SnGe3O8 (C2/m), -0.5% biaxial strain in the (001) plane by DFT-PBE → E_strain 0.603 meV atom⁻¹, mean in-plane normal stress in the tension-positive convention -1.618 GPa
wurtzite cadmium monosulfide, +1% strain applied along the [11-20] axis by Stillinger-Weber (force field) → E_strain 0.799 meV atom⁻¹, σ (uniaxial, tension positive) 1.028 GPa
GeSi3 (Cm), -1.5% strain applied along the [100] axis by MACE-MPA-0 (machine-learned potential) → E_strain 1.821 meV atom⁻¹, σ (uniaxial, tension positive) -1.839 GPa
Fe2PtNi (Cmmm), -1.5% equibiaxial strain in (010) by MACE-MPA-0 (machine-learned potential) → E_strain 4.129 meV atom⁻¹, mean in-plane normal stress in the tension-positive convention -3.556 GPa
TiHfO4 (F-43m), +1% equibiaxial strain in (001) by DFT (LDA) → E_strain 0.948 meV atom⁻¹, mean in-plane normal stress in the tension-positive convention 0.580 GPa
NiSi (nickel monosilicide) (Pmmn), -1.2% strain applied along the [010] axis by PET-OMat-S (machine-learned potential) → E_strain 0.155 meV atom⁻¹, σ (uniaxial, tension positive) -0.163 GPa
TiAlO3 (R3c), +2% strain applied along the [1-100] axis by SevenNet-l3i5 (machine-learned potential) → E_strain 2.616 meV atom⁻¹, σ (uniaxial, tension positive) 4.319 GPa
WSeTe, two-dimensional (2D) nanosheet, biaxial in-plane strain ε = +4.8% by DFT (LDA) → E_strain 56.82 meV atom⁻¹, mean in-plane stress (σxx + σyy)/2 (negative in compression) 5.458 N/m
CdZnSn2O6 (R3), applied [11-20]–[0001] shear of +4.5% by DFT-PBE → E_strain 1.538 meV atom⁻¹, tangential stress 0.850 GPa
CaPbHfTiO6 (I-4), -1% biaxial strain in the (110) plane by PET-MAD-S 1.6+D3(BJ) (machine-learned potential) → E_strain 3.000 meV atom⁻¹, mean in-plane normal stress in the tension-positive convention -3.978 GPa
HgZn3Te4 (P3m1), -1.5% equibiaxial strain in (11-20) by PET-MAD-S 1.6 (machine-learned potential) → E_strain 3.360 meV atom⁻¹, mean in-plane normal stress in the tension-positive convention -1.226 GPa
CdI2-type stannic selenide, +1.5% strain applied along the [1-100] axis by PBE+D3(BJ) → E_strain 1.549 meV atom⁻¹, σ (uniaxial, tension positive) 1.279 GPa